DFT results

| Crystal | Space group | Case | Functional | Remark | Result | measured |
|---|---|---|---|---|---|---|
| SnWO4 | Pnna, no. 52 | strained +1.2% in shear between [010] and [001] | hybrid DFT (HSE06) | - | average nearest-neighbor distance ⟨dNN⟩ 1.889 Å; minimum first-shell distance around W 1.793 Å; longest W–X distance (X = first-shell neighbor) 2.147 Å | - |
| Ca2LuAgTe4 | P2/m | - | DFT-PBEsol | - | heat of formation -1.16 eV per atom | - |
| Ni4CoFe5 | Cmmm, no. 65 | - | SevenNet-l3i5 (machine-learned potential) | without LO-TO splitting | highest optical phonon frequency at Γ 268 cm^-1 | - |
| BiAg3Se4 | I-42m, no. 121 | - | DFT-PBEsol | - | atomic volume 27.3 A^3/atom | - |
| RuTiZrPb3O9 | Amm2, no. 38 | - | hybrid DFT (HSE06) | doubtful: it includes the strain energy of another functional's geometry | heat of formation -1.93 eV per atom | - |
| Co2RhMgC | P4/mmm, no. 123 | - | DFT-PBEsol | without LO-TO splitting | highest optical phonon frequency at Γ 590 cm^-1 | - |
| Al2BiLaO6 | P-3m1, no. 164 | in the LaYAl2O6 lattice | DFT (r2SCAN) | - | median ħω of optical transitions 8.784 eV | - |
| Sn2TiS3Se3 | R3, no. 146 | - | PET-OMat-S+D3(BJ) (machine-learned potential) | - | bulk modulus K 37 GPa | - |
| SnMnS4 | P2/m, no. 10 | spin-paired calculation | MS2 | - | density of states N(E) averaged over approximately EF ± 0.4 eV 0.963 states/eV per atom | - |
| Zr4HfN5 | I4/mmm, no. 139 | +1.2% isotropic strain within the (001) plane | DFT-PBEsol | - | atomic volume 11.9 A^3/atom | - |
| PdBaAs | P-6m2, no. 187 | - | PBEsol+DMFT | - | maximum dynamically screened moment of a d shell in the paramagnetic state 0.027 Bohr magnetons; maximum instantaneous local moment of a d shell 0.646 Bohr magnetons; quasiparticle mass enhancement factor m*/mb 1.017 | - |
| GaMo3C2 | P63/mmc, no. 194 | - | DFT (r2SCAN) | - | heat of formation -0.06 eV per atom | - |
| Sn4Ge2STe5 | P3m1, no. 156 | - | DFT (LDA) | doubtful: it includes the strain energy of another functional's geometry | heat of formation -0.25 eV per atom | - |
| Al3In4P6As | R3m, no. 160 | - | DFT (r2SCAN) | - | heat of formation -0.49 eV per atom | - |
| ScPd6Ge2 | P-62m | - | DFT (r2SCAN) | - | atomic volume 15.4 A^3/atom | - |
| Sn2S3Se | C2/m, no. 12 | -1% isotropic strain within the (001) plane | r²SCAN+D3(BJ) | doubtful | effective mass of electrons 0.39 m_e | - |
| PbCO3 | Pmmn | - | HSE06+BSE | - | binding energy of the first direct exciton 0.936 eV; lowest bright exciton energy 4.690 eV; energy at which optical absorption first reaches 10 per micrometre 4.666 eV; reflectivity at 589 nm 14.40 %; n at 589 nm 2.223 | PbCO3 (cerussite, Pnma): refractive index 1.986 (single crystal, at 589 nm, mean of the principal indices) |
| Cu2Nb | Immm, no. 71 | - | DFT-PBEsol | - | ρ_calc 9.008 g/cm³; average nearest-neighbor distance ⟨dNN⟩ 2.602 Å; a-axis lattice constant 2.619 Å; length of lattice vector b 3.928 Å; length of lattice vector c 7.886 Å; Cu-site bond length averaged over the 12 nearest neighbours 2.674 Å | - |
| SnVW2S8 | Imm2, no. 44 | -2.25% (010) biaxial strain, out-of-plane dimension fixed | HSE06+D3(BJ) | doubtful: the cells may be in different spin or electronic states, so their differences needn't come from the stated change | density of states N(E) averaged over approximately EF ± 0.4 eV 0.147 states/eV per atom; spin polarization near the Fermi level 24.02 %; highest spin moment of any atom 1.378 Bohr magnetons | - |
| cinnabar mercury telluride | - | under uniaxial strain of -3.6% in the [0001] direction | DFT-PBEsol | - | energy at which optical absorption first reaches 10 per micrometre 1.456 eV; reflectivity at 589 nm 57.01 %; n at 589 nm 4.351; extinction coefficient at 589 nm 3.442; n at 193 nm 1.171; extinction coefficient at 193 nm 1.776 | unstrained HgTe (F-43m): refractive index 3.7 |
| potassium hexafluoroantimonate | Fm-3m, no. 225 | - | HSE06@PBE | - | calculated energy band gap 7.84 eV | - |
| C6H2Br2N2O | P212121, no. 19 | - | rVV10 | - | heat of formation 0.05 eV per atom | - |
| Mo2WS3Se3 | Cm, no. 8 | - | rVV10 | - | heat of formation -0.75 eV per atom | - |
| Hf5Mo2 | I4/mmm | - | DFT-PBEsol | - | atomic volume 19.6 A^3/atom | - |